First-principles data

YBO2Te (space group Cmc21)
functional: r2SCAN meta-GGA
enthalpy of formation: -2.55 eV per atom